DFT results

(010)-oriented MoVGe₄ surface (#11), 3.4 Å thick film; DFT-PBE; specific surface energy 1.5 J m-2
gallium(III) phosphide (GaP) (#119), substitutional Zn impurity at the Ga site (ZnGa), +2.4% biaxial strain in the (001) plane, 1/16 doping; PET-OMat-S (machine-learned potential); ΔE_sub 0.6 eV